Computed values

- spinel Sc2MnS4: HSE net spin moment 0.71 μ_B/atom
- CdBiS2Cl (space group Pnma, no. 62), ε_biax = -3% in the (100) plane: GGA-PBE average electron effective mass 0.39 m_0